Calculations on AlB2N3 in Cmc21, #36 ((010) biaxial strain, ε = -1.6%) with r2SCAN meta-GGA yield a maximum first-shell bond length around boron of 1.620 Å and an ε_zz (z normal to the (010) plane) of 0.778 %.

Calculations on FeCo3 in P4/mmm, #123 with revPBE yield a density of states N(E) averaged over approximately E_F ± 0.2 eV of 1.029 states/eV per atom, a mean carrier speed at the Fermi energy of 3.234 10⁵ m/s, a spin polarisation of the electronic states near the Fermi level of -60.36 % and a largest local magnetic moment (spin contribution) of 2.422 μ_B.

Calculations on IrCo2Al in Immm (-1.5% uniaxial strain along [100], other dimensions held) with MACE-MPA-0 (machine-learned potential) yield a strain energy E_s of 2.477 meV/atom and a uniaxial stress (+ tensile, − compressive) of -4.349 GPa.

Calculations on a freestanding sheet of InAsS4 with revPBE yield a workfunction of 6.08 eV.

With DFT (PBE), we obtain for Ni2AgCuAl2 in Amm2, #38 ((001) biaxial strain, ε = +3.6%) a density of states N(E) averaged over approximately E_F ± 0.2 eV of 0.409 states/eV per atom.

With PET-OMat-S (machine-learned potential), we obtain for Hf2ZrTaO8 in Amm2, #38 (under uniaxial strain of -4.5% in the [010] direction, other dimensions fixed) a strain energy E_s of 26.33 meV/atom and a uniaxial stress (+ tensile, − compressive) of -17.57 GPa.

With DFT (PBEsol), we obtain for HfWTi2Si4 in Pm, #6 a length of lattice vector a of 4.999 Å, a b of 3.707 Å, a c-axis lattice parameter of 6.446 Å, a ρ_calc of 7.931 g/cc, a mean NN distance of 2.487 Å and a conventional unit cell angle β of 91.20 °.

With revTPSS, we obtain for LiBr2F in P4/mmm, #123 a directionally averaged hole effective mass (harmonic mean) of 1.041 m0.

With DFT (PBE), we obtain for CaZnTe2 in R-3m a theoretical lowest direct bandgap of 1.041 eV.

With r2SCAN meta-GGA, we obtain for a freestanding sheet of zirconium diselenide a theoretical lowest direct bandgap of 1.440 eV.

Calculations on LaBeSbO in P4/nmm with r2SCAN meta-GGA yield an average electron effective mass of 0.33 m0.

With PET-OMat-S (machine-learned potential), we obtain for La2AlRuO6 in P4/mmm, #123 a G_H of 59.51 GPa, a Hill-averaged Young's modulus of 161.3 GPa, a C11 of 314.5 GPa, a C12 of 157.8 GPa, a C13 of 91.23 GPa and a C33 of 361.1 GPa.

With HSE06@PBE, we obtain for Cd6Te5Se in P31m, #157 ((0001) biaxial strain, ε = +0.8%) a theoretical lowest direct bandgap of 1.208 eV.

With vdW-DF-C09, we obtain for W2S3Se in P3m1, #156 a theoretical E_gap of 0.00 eV.

Calculations on CoNiSi4 in P4/mmm, #123 (under uniaxial strain of +1.5% in the [100] direction, other dimensions fixed) with DFT (PBE) yield a mean NN distance of 2.332 Å, a shortest Si–X distance (X in the first shell) of 2.323 Å and a maximum first-shell bond length around silicon of 2.744 Å.

With LAK, we obtain for low-temperature 4H-strontium manganite (remark: not the ground state; doubtful: it includes the strain energy of another functional's geometry) a heat of formation of -2.62 eV/atom.

With DFT (PBEsol), we obtain for galena (lead sulfide) in Fm-3m, #225 (-0.75% strain applied along the [001] axis) a ρ_calc of 7.767 g/cc, a mean NN distance of 2.930 Å, a shortest S–X distance (X in the first shell) of 2.930 Å, a maximum first-shell bond length around sulfur of 2.954 Å and a mean transverse strain ε_trans of 0.072 %. As measured, unstrained PbS (cubic, Fm-3m) has a density of 7.6 g/cm³ (298 K).

Calculations on Ag5Cl4Br in C2/m, #12 with MACE-MPA-0 (machine-learned potential) yield a heat of formation of -0.51 eV/atom.

With HSE06@PBE, we obtain for CdZnSnO4 in Pmc21, #26 a theoretical lowest direct bandgap of 2.358 eV.

Calculations on GaAlSb2 in R3m, #160 ((0001) biaxial strain, ε = +1.2%) with DFT (PBEsol) (remark: doubtful: the gap is so narrow that the bands may be crossed or inverted) yield a theoretical lowest direct bandgap of 0.076 eV.

With DFT (PBEsol), we obtain for Sc2InAlO6 in P-6m2 (on the lattice of Sc2GaAlO6) a theoretical E_gap of 2.86 eV.

With DFT (PBE), we obtain for Mg3Cd3S5Se in P3m1, #156 (shear strain of +6.75% between the [1-100] and [11-20] directions) a theoretical lowest direct bandgap of 1.508 eV.

Calculations on TaNbRu2 in P4/mmm, #123 ((001) biaxial strain, ε = -0.8%) with DFT (PBEsol) yield an ε_zz (z normal to the (001) plane) of 0.983 %.

With rVV10, we obtain for graphite (carbon) in P63/mmc, #194 ((0001) biaxial strain, ε = +3%) a strain energy E_s of 56.44 meV/atom and a mean in-plane stress (negative in compression) of 31.45 GPa.

Calculations on MgCd3S2Se2 in P3m1, #156 with DFT-LDA yield an average electron effective mass of 0.10 m0.

Calculations on magnesium iodide in R-3m, #166 ((0001) biaxial strain, ε = +3%) with PBE+D3(BJ) yield a lowest zone-center optical phonon frequency (negative if imaginary) of 63.32 1/cm.

With DFT (PBE), we obtain for ScTe2Sb3Se in R3m, #160 ((10-10) biaxial strain, ε = -2%) a c-axis lattice parameter of 38.72 Å, a ρ_calc of 6.105 g/cc, a mean NN distance of 2.929 Å, a shortest Sb–X distance (X in the first shell) of 2.844 Å, a maximum first-shell bond length around antimony of 3.298 Å and an ε_zz (z normal to the (10-10) plane) of 2.324 %.

Calculations on InGaTe2 in I4/mcm, #140 (+2.4% strain applied along the [001] axis) with DFT (PBE) (remark: without LO-TO splitting) yield a highest optical phonon frequency at Γ of 230 1/cm.

With PBE+U, we obtain for Na2ScMnF7 in Ima2, #46 a largest local magnetic moment (spin contribution) of 4.670 μ_B.

Calculations on lithium auride in R-3m, #166 with SCAN yield a density of states N(E) averaged over approximately E_F ± 0.2 eV of 0.281 states/eV per atom and a mean carrier speed at the Fermi energy of 10.41 10⁵ m/s.

Calculations on GeSiO4 in C2 (+3% biaxial strain in the (010) plane, other dimensions held) with DFT (PBE) yield a strain energy E_s of 7.760 meV/atom and a mean in-plane stress (negative in compression) of 2.722 GPa.

Calculations on Li2AgGe in R-3m, #166 (at a pressure of 6 GPa) with r2SCAN meta-GGA yield a density of states N(E) averaged over approximately E_F ± 0.4 eV of 0.156 states/eV per atom.